Calculated properties

TaPt2SSe5 in Cm, sheet, 1 layer / HSE06+D3(BJ) / average DOS within approximately ±0.2 eV of the Fermi level 0.319 states/eV per atom
Ga1 Pd2 Sc1 in Fm-3m, (110)-oriented surface, film 6.7 angstroms in thickness / PBEsol / average DOS within approximately ±0.2 eV of the Fermi level 0.644 states/eV per atom
Ca4 Mg1 in I4/m, (100)-oriented surface, film 9.6 angstroms in thickness / LDA / average DOS within approximately ±0.2 eV of the Fermi level 1.220 states/eV per atom
Ti1 Zn3 in P63/mmc / N12-SX / average DOS within approximately ±0.2 eV of the Fermi level 0.324 states/eV per atom
La2 Pd2 Pt1 in Immm / HSE06 / average DOS within approximately ±0.2 eV of the Fermi level 0.453 states/eV per atom
Al7 Ti3 in C2/m / HSE06 / average DOS within approximately ±0.2 eV of the Fermi level 0.355 states/eV per atom
Fe5Sb4 in I4/m, (110) surface, 19.6 Å film / r2SCAN / average DOS within approximately ±0.2 eV of the Fermi level 0.619 states/eV per atom / electron spin polarization in an energy window around E_F -33.46 % / largest single-site spin moment (m_max) 2.648 μB
As1 Pt1 Sb1 in P21/c, (001)-oriented surface, film 9.4 angstroms in thickness / HSE06 / average DOS within approximately ±0.2 eV of the Fermi level 0.208 states/eV per atom
PdAuSb2 in P-3m1, (10-10) surface, 7.4 Å film / PBEsol / average DOS within approximately ±0.2 eV of the Fermi level 0.552 states/eV per atom
Ba1 Co1 La2 in R3m / PBEsol / average DOS within approximately ±0.2 eV of the Fermi level 0.984 states/eV per atom / ⟨v_F⟩ 2.768 10⁵ m/s / G_Hill 8.88 GPa / VRH-averaged elastic modulus E 23.42 GPa / elastic tensor component C11 39.72 GPa / elastic tensor component C12 22.75 GPa
Rh1 Ru5 in P-6m2, (11-20)-oriented surface, film 5.4 angstroms in thickness / SOGGA / average DOS within approximately ±0.2 eV of the Fermi level 1.468 states/eV per atom
Co1 Pt5 in Cmmm / HSE03 / average DOS within approximately ±0.2 eV of the Fermi level 0.573 states/eV per atom / electron spin polarization in an energy window around E_F 4.62 % / largest single-site spin moment (m_max) 2.524 μB
AgCuAl4 in P3m1, (11-20) surface, 8.5 Å film / r2SCAN+rVV10 (remark: doubtful) / average DOS within approximately ±0.2 eV of the Fermi level 0.306 states/eV per atom
Ir1 Ti2 V2 in I4/mmm, (101)-oriented surface, film 11.9 angstroms in thickness / BLYP / average DOS within approximately ±0.2 eV of the Fermi level 1.001 states/eV per atom
ZrPt7Si2 in I4/mmm, (100) surface, 4.0 Å film / r2SCAN+rVV10 / average DOS within approximately ±0.2 eV of the Fermi level 0.612 states/eV per atom
Ca2 Mg1 Pt2 in Immm, (100)-oriented surface, film 8.6 angstroms in thickness / HSEsol (remark: doubtful) / average DOS within approximately ±0.2 eV of the Fermi level 0.354 states/eV per atom
Ba1 F1 Mn1 P1 in P4/nmm / LDA / average DOS within approximately ±0.2 eV of the Fermi level 0.693 states/eV per atom / electron spin polarization in an energy window around E_F 6.91 % / largest single-site spin moment (m_max) 3.590 μB
Ag1 Mg1 Sc4 Zn2 in R-3m, (11-20)-oriented surface, film 4.8 angstroms in thickness / r2SCAN / average DOS within approximately ±0.2 eV of the Fermi level 1.229 states/eV per atom
CaY3 in P63/mmc, (10-10) surface, 12.6 Å film / r2SCAN / average DOS within approximately ±0.2 eV of the Fermi level 1.963 states/eV per atom
La1 Ni1 Rh1 Sn2 in P4/nmm / PBEsol / average DOS within approximately ±0.2 eV of the Fermi level 0.533 states/eV per atom / G_Hill 46.46 GPa / VRH-averaged elastic modulus E 122.8 GPa / elastic tensor component C11 175.8 GPa / elastic tensor component C12 71.93 GPa / elastic tensor component C13 94.79 GPa
Ge1 Mo3 Si5 in Imm2 / r2SCAN+SOC / average DOS within approximately ±0.2 eV of the Fermi level 0.071 states/eV per atom
Ta6WMo in I4/mmm, (100) surface, 4.6 Å film / PBEsol (remark: doubtful) / average DOS within approximately ±0.2 eV of the Fermi level 1.487 states/eV per atom
Mn1 Ta1 in Pm-3m / LDA / average DOS within approximately ±0.2 eV of the Fermi level 0.286 states/eV per atom / ⟨v_F⟩ 6.229 10⁵ m/s
body-centered tetragonal elemental tin in I4/mmm, (101)-oriented surface, film 7.7 angstroms in thickness / r2SCAN (remark: doubtful) / average DOS within approximately ±0.2 eV of the Fermi level 0.449 states/eV per atom